First-principles data

CdZrIrNi (F$\bar{4}$3m) was studied in r²SCAN-L, where its V/N equals 16.6 A^3/atom.